Simulation summary

We ran AMSET without the carriers' screening of phonons (r2SCAN's bands fitted to HSE06's, with spin-orbit coupling) on rhombohedral ordered ZnTe₀.₅Se₀.₅ [R3m, rhombohedral] and found that its share of polar phonons in the pure crystal's scattering of electrons at 900 K is 95 %, its ratio of the best axis's peak power factor with electrons at 900 K by AMSET to the worst axis's at that doping is 1.3, its peak power factor with electrons at 900 K by AMSET along the best axis is 6.1 μW/(cm K²), its conductivity with 10¹⁹ electrons per cm³ at 900 K by AMSET is 123 S/cm and its mobility with 10¹⁹ electrons per cm³ at 900 K by AMSET is 77 cm²/(V s).

We ran AMSET without the carriers' screening of phonons (r2SCAN's bands fitted to HSE06's, with spin-orbit coupling) on SrLa2O4 [Fd-3m] and found that its share of polar phonons in the pure crystal's scattering of electrons at 900 K is 100 %, its ratio of the best axis's peak power factor with electrons at 900 K by AMSET to the worst axis's at that doping is 1.0, its peak power factor with electrons at 900 K by AMSET along the best axis is 4.3 μW/(cm K²), its conductivity with 10¹⁹ electrons per cm³ at 900 K by AMSET is 7 S/cm and its mobility with 10¹⁹ electrons per cm³ at 900 K by AMSET is 4 cm²/(V s).

When SnGeO3 [R-3] is calculated with AMSET without the carriers' screening of phonons (r2SCAN's bands fitted to HSE06's, with spin-orbit coupling), the share of polar phonons in the pure crystal's scattering of electrons at 900 K is 83 %, the ratio of the best axis's peak power factor with electrons at 900 K by AMSET to the worst axis's at that doping is 5.3, the peak power factor with electrons at 900 K by AMSET along the best axis is 11.1 μW/(cm K²), the conductivity with 10¹⁹ electrons per cm³ at 900 K by AMSET is 5 S/cm and the mobility with 10¹⁹ electrons per cm³ at 900 K by AMSET is 3 cm²/(V s).

When orthorhombic CdGeN₂ [Pna2₁, orthorhombic] is calculated with AMSET without the carriers' screening of phonons (r2SCAN's bands fitted to HSE06's, with spin-orbit coupling), the share of polar phonons in the pure crystal's scattering of electrons at 900 K is 96 %, the ratio of the best axis's peak power factor with electrons at 900 K by AMSET to the worst axis's at that doping is 1.1, the peak power factor with electrons at 900 K by AMSET along the best axis is 4.9 μW/(cm K²), the conductivity with 10¹⁹ electrons per cm³ at 900 K by AMSET is 82 S/cm and the mobility with 10¹⁹ electrons per cm³ at 900 K by AMSET is 51 cm²/(V s).

When trigonal KCaBiCl₆ [P-31c, trigonal] is calculated with AMSET without the carriers' screening of phonons (r2SCAN's bands fitted to HSE06's, with spin-orbit coupling), the share of polar phonons in the pure crystal's scattering of electrons at 900 K is 65 %, the ratio of the best axis's peak power factor with electrons at 900 K by AMSET to the worst axis's at that doping is 37.7, the peak power factor with electrons at 900 K by AMSET along the best axis is 0.0 μW/(cm K²), the conductivity with 10¹⁹ electrons per cm³ at 900 K by AMSET is 0.00 S/cm and the mobility with 10¹⁹ electrons per cm³ at 900 K by AMSET is 0.0 cm²/(V s).

When CaAl2Sb2O7 [R32] is calculated with AMSET without the carriers' screening of phonons (r2SCAN's bands fitted to HSE06's, with spin-orbit coupling), the share of polar phonons in the pure crystal's scattering of electrons at 900 K is 96 %, the ratio of the best axis's peak power factor with electrons at 900 K by AMSET to the worst axis's at that doping is 60.7, the peak power factor with electrons at 900 K by AMSET along the best axis is 7.0 μW/(cm K²), the conductivity with 10¹⁹ electrons per cm³ at 900 K by AMSET is 4 S/cm and the mobility with 10¹⁹ electrons per cm³ at 900 K by AMSET is 2 cm²/(V s).

We ran AMSET without the carriers' screening of phonons (r2SCAN's bands fitted to HSE06's, with spin-orbit coupling) on monoclinic LaBi₃Te₆ [P2₁/m, monoclinic] and found that its share of polar phonons in the pure crystal's scattering of electrons at 900 K is 98 %, its ratio of the best axis's peak power factor with electrons at 900 K by AMSET to the worst axis's at that doping is 3.2, its peak power factor with electrons at 900 K by AMSET along the best axis is 8.0 μW/(cm K²), its conductivity with 10¹⁹ electrons per cm³ at 900 K by AMSET is 55 S/cm and its mobility with 10¹⁹ electrons per cm³ at 900 K by AMSET is 11 cm²/(V s).

We ran AMSET without the carriers' screening of phonons (r2SCAN's bands fitted to HSE06's, with spin-orbit coupling) on CdI2-type SiS2 [P-3m1] and found that its share of polar phonons in the pure crystal's scattering of electrons at 900 K is 80 %, its ratio of the best axis's peak power factor with electrons at 900 K by AMSET to the worst axis's at that doping is 19.4, its peak power factor with electrons at 900 K by AMSET along the best axis is 47.2 μW/(cm K²), its conductivity with 10¹⁹ electrons per cm³ at 900 K by AMSET is 28 S/cm and its mobility with 10¹⁹ electrons per cm³ at 900 K by AMSET is 18 cm²/(V s).

We ran AMSET without the carriers' screening of phonons (r2SCAN's bands fitted to HSE06's, with spin-orbit coupling) on cubic ordered Mg₀.₇₅Zn₀.₂₅O [Pm-3m, cubic] and found that its share of polar phonons in the pure crystal's scattering of electrons at 900 K is 99 %, its ratio of the best axis's peak power factor with electrons at 900 K by AMSET to the worst axis's at that doping is 1.0, its peak power factor with electrons at 900 K by AMSET along the best axis is 2.2 μW/(cm K²), its conductivity with 10¹⁹ electrons per cm³ at 900 K by AMSET is 21 S/cm and its mobility with 10¹⁹ electrons per cm³ at 900 K by AMSET is 13 cm²/(V s).

We ran AMSET without the carriers' screening of phonons (r2SCAN's bands fitted to HSE06's, with spin-orbit coupling) on epsilon-Ag₂V₄O₁₁ and found that its share of polar phonons in the pure crystal's scattering of electrons at 900 K is 97 %, its ratio of the best axis's peak power factor with electrons at 900 K by AMSET to the worst axis's at that doping is 1000, its peak power factor with electrons at 900 K by AMSET along the best axis is 9.1 μW/(cm K²), its conductivity with 10¹⁹ electrons per cm³ at 900 K by AMSET is 1 S/cm and its mobility with 10¹⁹ electrons per cm³ at 900 K by AMSET is 1 cm²/(V s).

We ran AMSET without the carriers' screening of phonons (r2SCAN's bands fitted to HSE06's, with spin-orbit coupling) on Zn3InAlO6 [R3m] and found that its share of polar phonons in the pure crystal's scattering of electrons at 900 K is 98 %, its ratio of the best axis's peak power factor with electrons at 900 K by AMSET to the worst axis's at that doping is 9.6, its peak power factor with electrons at 900 K by AMSET along the best axis is 3.0 μW/(cm K²), its conductivity with 10¹⁹ electrons per cm³ at 900 K by AMSET is 21 S/cm and its mobility with 10¹⁹ electrons per cm³ at 900 K by AMSET is 13 cm²/(V s).